compound & symmetry & case & functional & substitution energy [eV] \\
\hline
calcium manganese selenide (Ca2MnSe3) & No. 63 & copper replacing manganese (Cu_Mn), site fraction 1/6 & DFT (PBEsol) & 0.1 \\
strontium scandium oxide (SrSc2O4) & No. 63 & potassium replacing strontium (K_Sr), site fraction 1/6 & DFT (r2SCAN) & 4.8 \\
BaPd5 & P6/mmm & Sr substituting for Ba, 1 in 6 & hybrid DFT (HSE06) & 0.0 \\
molybdenum chromium ruthenium nitride (Mo2CrRuN4) & No. 164 & carbon replacing nitrogen (C_N) (next to 3 Mo and 3 Ru), site fraction 1/16 & DFT (r2SCAN) & -1.6 \\